Computed values

compound  symmetry  system  method  remark  result
hydroxylated α-Al2O3(0001) (15.3 bridging OH/nm²)  -  adsorbed product of the step O-H* + MoCl5 → O-MoCl4* + HCl, coverage 0.73 per nm²  r²SCAN on r²SCAN+rVV10 geometries  the product may have lower forms  E_vac(with adsorbate) − E_vac(without adsorbate) 1.57 eV
4H-SiC  -  B-H pair (B_Si–H_i), 4H polytype, charge -1, spin 1/2, on the hexagonal site of Si, about C3v symmetry, nucleus: B with 3 C at 1.66 to 1.67 Å and 1 H at 1.71 Å, part of the defect and with the most spin  r²SCAN on HSE06 geometries  -  C_Q(¹¹B) 1.48 MHz; ∫(ρ↑ − ρ↓) dV over the atom's Voronoi cell 0.340 electrons
clean (0001) surface of ruthenium  -  C atom (bonded to 2 H and C, and to 3 Ru of the surface) of intact adsorbed (2,4-dimethylpentadienyl)(ethylcyclopentadienyl)ruthenium, coverage 0.99 per nm²  r²SCAN ΔSCF on r²SCAN+rVV10 geometries  not checked against measurements; partly dissociated, with a bond stretched by over 18%  core-level C 1s binding-energy shift (relative to C bonded to 2 H, C and Ru in gaseous Ru(EtCp)(dmpd), after adding the adsorbate-free surface's work function) 0.78 eV; initial-state part of the C 1s shift (relative to C bonded to 2 H, C and Ru in gaseous Ru(EtCp)(dmpd), after adding the adsorbate-free surface's work function) 3.34 eV; final-state (screening) part of the C 1s shift (relative to C bonded to 2 H, C and Ru in gaseous Ru(EtCp)(dmpd), after adding the adsorbate-free surface's work function) -2.56 eV
rutile-structured TiO2 with Ga-for-Ti and Cl-for-O substitutions (2 and 2, respectively, per 8-f.u. supercell)  -  lowest arrangement found, stress-free, space group Cm  r²SCAN+rVV10  not checked against measurements  proportion of the valence band edge derived from oxygen states 0.79; proportion of the valence band edge derived from chlorine states 0.18; normalized projection of the CBM onto Ti atoms 0.82; normalized projection of the CBM onto O atoms 0.09; normalized projection of the CBM onto Ga atoms 0.08
Cu  Fm-3m  Si migration by the vacancy mechanism, on Cu's site, paired with a vacancy of Cu  r²SCAN  -  q_Bader(Si) at the transition state 0.33 e; Si magnetic moment at the saddle point 0.0 Bohr magnetons; relaxation volume at the saddle point -1.2 Å3; shortest Si-Cu interatomic distance at the saddle point 2.28 angstrom
the gas-phase dissociation WOBr → WO + Br  -  -  r²SCAN-D4//ωB97X-D3(BJ)  not checked against measurements; a ground state's spin is unsure  energy required to break the bond at T = 0 K 4.36 eV
gas-phase reaction MoCl6 + H2O → MoCl5(OH) + HCl  -  -  transition-state theory on ωB97M-V//PBE0-D3(BJ)  not checked against measurements; the barrier from the reactants' complex may be much higher  log10 of the effective first-order rate constant in s⁻¹ for 100 Pa of coreactant at 200 °C -3.8; log10 of the effective first-order rate constant in s⁻¹ for 100 Pa of coreactant at 300 °C -2.5; log10 of the effective first-order rate constant in s⁻¹ for 100 Pa of coreactant at 400 °C -1.6
zinc-blende BP  F-43m  Sb on P's site, neutral, 1e20 defects/cm³  HSE06 (partly with r²SCAN force constants) + T-matrix and Boltzmann transport  the same calculation in r2SCAN missed its lab check  κ_lat at 300 K with boundary scattering (L = 20 nm) 28.2 W/(m K); κ_lat at 300 K with boundary scattering (L = 100 nm) 62.8 W/(m K); κ_lat at 300 K with boundary scattering (L = 1000 nm) 100 W/(m K)
95° asymmetrical (-1 -1 0)/(-1 0 1) grain boundary of TiSi (FeB structure)  -  -  GGA-PBEsol  not checked against measurements; may depend on the cell's size  E_GB 1.56 J m-2
the gas-phase reaction HfCpCl3 + Si(NH2)3 → HfCpCl2 + SiCl(NH2)3  -  second reactant: a molecular model of a K centre, which is a threefold Si with an unpaired electron; surface modeled: silicon nitride  r²SCAN-D4//ωB97X-D3(BJ)  not checked against measurements; strong spin-orbit coupling is left out  reaction enthalpy ΔH_r (298 K) -4.2 kJ/mol
ZrO2 in the tetragonal P42/nmc phase with 6.25% silicon substitution on the cation sublattice  -  clamped to the polar phase's (111) plane at +1% biaxial strain, in its own lowest orientation, one quasi-random Zr30Si2O64 cell  r²SCAN  the same calculation in r2SCAN+rVV10 missed its lab check; the tetragonal cell is distorted, and is tetragonal only on average  average low-frequency dielectric constant at constant strain 32.7; zero-frequency out-of-plane permittivity, strain-clamped, with the fourfold axis roughly 55° from the film normal 31.1; ε_min^S (static, smallest principal value) 21.9; ε_2^S (static, ε_1^S ≤ ε_2^S ≤ ε_3^S, principal values) 35.7; highest principal component of the static clamped-strain permittivity 40.6
the first transition state in the aqueous cleavage of the Si-N bond of Si(OH)3-NHSiH3 (a cluster model of silicon nitride) by HF with H3O⁺  -  3 further explicit waters, etchant at 1 mol/L, its parts already together, associative path; at this point: Si-F forms and H transfer  ωB97M-V/SMD//B3LYP-D4  -  Si–N(leaving group) Wiberg bond index 0.52; IAO charge on the central Si atom 1.91 e; IAO-derived partial atomic charge on the N being displaced -0.95 e; Wiberg index for the partially formed Si-F bond 0.13